DFT results

At the PET-OMAD-S (machine-learned potential) level, CuAgCdSiS2Te2 (C2) shows a shear sound speed (polycrystalline) of 1.799 km/s and a Debye temperature from elastic constants of 208.4 K.
According to PET-OMAD-S+D3(BJ) (machine-learned potential), ordered Cd₀.₂₅Hg₀.₅Zn₀.₂₅Te (Pm) has a shear sound speed (polycrystalline) of 1.380 km/s and a Debye temperature from elastic constants of 146.7 K.
According to DFT (PBEsol), Ga₃P₂Sb (Imm2) has a shear sound speed (polycrystalline) of 3.025 km/s and a Debye temperature from elastic constants of 353.4 K.
According to DFT (PBEsol), Ni2InSn (P4/mmm) has a shear sound speed (polycrystalline) of 1.880 km/s and a Debye temperature from elastic constants of 255.5 K.